Simulation summary

[DFT (PBEsol)] Mg₅Nb₃O₁₂ in R3c: shear modulus = 78 GPa, Young's modulus = 202 GPa
[DFT (r2SCAN)] Sc2Fe3Si3 in Cmcm: calculated band gap = 0.00 eV
[DFT (r2SCAN)] Cu₃MoO₆ in P1̄ (remark: the magnetic order is undecided): magnetic moment = 0.20 μB per atom
[r²SCAN+U] Ni₂Ga₂O₅ in Pmma: calculated least direct gap = 2.36 eV